| Crystal | Case | Functional | Remark | TS bond length of the Mo–Cl bond that is cleaved [Å] | ν$_i$(TS), lower bound [cm-1] |
|---|---|---|---|---|---|
| unpassivated Pt(111) surface | reaction MoCl5 → MoCl4* + Cl* (dissociative adsorption), 1.07 nm² surface cell | r2SCAN+rVV10 | its electronic state is in doubt | 3.59 | 48 |